Simulation summary

Mn2Sb2O7 [Fd-3m] by r2SCAN+U => elastic constant (C11) 308 GPa, elastic constant (C12) 107 GPa, elastic constant (C44) 95.1 GPa
PtRhCa [Imma] by r²SCAN => nearest neighbours (Rh–Rh) 2.66 Å, nearest neighbours (Rh–Pt) 2.68 Å, nearest neighbours (Ca–Pt) 3.12 Å
spinel Y2MgS4 [Fd-3m] by r²SCAN => highest NQR line (S) 2.65 MHz
AlHf2 [I4/mcm] by r²SCAN => elastic constant (C11) 163 GPa, elastic constant (C12) 88.5 GPa, elastic constant (C13) 88.3 GPa, elastic constant (C33) 193 GPa, elastic constant (C44) 85.0 GPa, elastic constant (C66) 66.6 GPa
CrMn3 [P4/mmm] by r²SCAN => shear modulus 55.8 GPa, Young's modulus 137 GPa, Poisson ratio 0.22, density 6.17 g/cm³, hydrostatic bulk modulus 82.2 GPa, universal anisotropy index 2.1
Fe2Pr2Si2C [C2/m] by r²SCAN (remark: 4f levels left out) => calculated band gap 0.00 eV
InMnTlF6 [P-31c] by r2SCAN+U => electron density of states mass 0.39 m_e, effective density of conduction states at 300 K 6.1e+18 per cm³, distance to the next conduction band of its spin 0.65 eV, distance to the conduction bottom of the other spin 0.19 eV, hole mass 5.5 m_e, hole density of states mass 4.0 m_e
UDy2Rb2S6 [C2/m] by r2SCAN+rVV10 => electron density of states mass 13 m_e, effective density of conduction states at 300 K 1.2e+21 per cm³, distance to the next conduction band of its spin 0.20 eV, hole density of states mass 22 m_e, effective density of valence states at 300 K 2.6e+21 per cm³, distance to the next valence band of its spin 0.01 eV
NiFeCr2 [Pmmm] by r²SCAN => interband ε2 (0.5 eV) 19, interband ε2 (0.75 eV) 24, interband ε2 (1 eV) 29, interband ε2 (1.25 eV) 35, interband ε2 (1.5 eV) 37, interband ε2 (2 eV) 36
Ag2Br2F [Pnma] by r²SCAN => nearest neighbours (Ag–F) 2.17 Å, nearest neighbours (Ag–Br) 2.61 Å
Ca4BiS2 [Cmcm] by r2SCAN+rVV10 => largest spin moment within a sphere 0.07 μB
Ti2Ga2La8O19 [Pm] by r²SCAN => mean Bader charge (La) 2.16 e, mean Bader charge (Ga) 1.82 e, mean Bader charge (Ti) 2.26 e, mean Bader charge (O) -1.34 e
Cu2Mg3Sr2 [C2/m] by r²SCAN => calculated band gap 0.00 eV
Ni2LaSb2 [P4/nmm] by r²SCAN => states at the Fermi level per eV per atom of its element (La 5d) 0.39, states at the Fermi level per eV per atom of its element (La 4f) 0.084, states at the Fermi level per eV per atom of its element (Ni 3d) 0.50, states at the Fermi level per eV per atom of its element (Sb 5s) 0.030, states at the Fermi level per eV per atom of its element (Sb 5p) 0.26
Sn3Y2 [P4/m] by r²SCAN => resistivity times mean free path along worst axis 35.9 ×10⁻¹⁶ Ω m²
Hf3InC [Cmcm] by r²SCAN => unscreened plasma energy of free electrons 4.04 eV, least unscreened plasma energy over polarisations 2.46 eV, lowest plasmon 16.55 eV, sunlight absorbed by an opaque piece 51 %, daylight through a 10 nm film 27 %, width of hyperbolic range 0.03 eV
VHfF6 [Fm-3m] by r2SCAN+U => Curie Weiss temperature -15 K
Eu3Ge5 [Cmcm] by r²SCAN => nearest neighbours (Ge–Ge) 2.62 Å, nearest neighbours (Eu–Ge) 3.02 Å
IrRhCa4 [C2/c] by r²SCAN => reflectance (450 nm) 44 %, reflectance (550 nm) 46 %, reflectance (633 nm) 50 %, reflectance (650 nm) 51 %
Zn3PtIr2La3 [P-62m] by r²SCAN => resistivity times mean free path along worst axis 28.4 ×10⁻¹⁶ Ω m²
Ba2PdAg [P4/mmm] by r²SCAN => formation energy -0.39 eV/atom
Zn6Cu6Zr [Immm] by r²SCAN => elastic constant (C11) 199 GPa, elastic constant (C12) 88.5 GPa, elastic constant (C13) 86.5 GPa, elastic constant (C22) 233 GPa, elastic constant (C23) 79.2 GPa, elastic constant (C33) 223 GPa
Ir3Gd2Ge5 [Ibam] by r²SCAN => field gradient Vzz (Gd) -5.03 ×10²¹ V/m², field gradient's asymmetry (Gd) 0.99, quadrupole coupling size (Gd) 154 MHz, highest NQR line (Gd) 89.0 MHz
AlPd3La4 [Pmm2] by r²SCAN => electrons per atom (filled shells, La 5d) 2.1, band centre from the Fermi level (filled shells, La 5d) -1.94 eV, electrons per atom (filled shells, La 4f) 0.1, band centre from the Fermi level (filled shells, La 4f) -1.90 eV, electrons per atom (filled shells, Pd 4d) 9.2, band centre from the Fermi level (filled shells, Pd 4d) -3.37 eV
B2 LuAu [Pm-3m] by r²SCAN => reflectance (450 nm) 31 %, reflectance (550 nm) 43 %, reflectance (633 nm) 65 %, reflectance (650 nm) 71 %
Mo2O13P3 [P21/c] by r2SCAN+U => effective density of valence states at 300 K 3.8e+20 per cm³, distance to the next valence band of its spin 0.00 eV, distance to the valence top of the other spin 1.50 eV
Cu2Ni3Co [P-3m1] by r²SCAN (remark: metallic, and in good metals electrons carry most of the heat) => bulk over shear modulus 2.39, longitudinal sound speed 5.75 km/s, transverse sound speed 2.98 km/s, mean sound speed 3.34 km/s, Debye temperature 448 K, minimum lattice thermal conductivity 1.3 W/(m K)
Pd3Ti3GeSi2 [P-62m] by r²SCAN => bulk modulus 170 GPa
PtAg2Tl2O6 [C2/m] by r²SCAN => formation energy -0.58 eV/atom
MoW2Nb8 [C2/m] by r²SCAN (remark: metallic, and in good metals electrons carry most of the heat) => bulk over shear modulus 4.91, longitudinal sound speed 4.96 km/s, transverse sound speed 1.98 km/s, mean sound speed 2.25 km/s, Debye temperature 259 K, minimum lattice thermal conductivity 0.74 W/(m K)
Au3SnSb2 [I4/mmm] by r²SCAN => volume 23.3 Å³/atom
UAg2Cs3Br9 [P-3m1] by HSE06 => calculated least direct gap 1.87 eV